Computed values

DD-PBE0 on HSE06 geometries gives Zn on Si's site next to interstitial Co in diamond cubic Si [Fd-3m] (charge -1, spin 1, about C3v symmetry, nucleus: Si with 4 Si at 2.36 to 2.39 Å and 1 Co at 2.78 Å, 2.78 Å from the atom with the most spin, mean of 3 alike) (remark: the isotropic part lacks core polarization) a ²⁹Si Fermi contact term of -12.9 MHz and a ²⁹Si anisotropic HFCC A$_{aniso}$ (A∥ = A$_{iso}$ + 2A_aniso) of -0.87 MHz. r²SCAN on HSE06 geometries predicts that O on C's site next to S on C's site in 4H-SiC [P63mc] (4H polytype, charge +1, spin 1/2, on the hexagonal site of C and the hexagonal site of C, about C1 symmetry, nucleus: Si with 1 O at 1.81 Å and 3 C at 1.84 to 1.87 Å, with the most spin) (remark: probably depends on the cell's size; sensitive to the k-mesh; rough, as it's sensitive to the k-mesh; the isotropic part lacks core polarization) has a ²⁹Si Fermi contact term of -28.0 MHz and a ²⁹Si anisotropic HFCC A$_{aniso}$ (A∥ = A$_{iso}$ + 2A_aniso) of -11.5 MHz.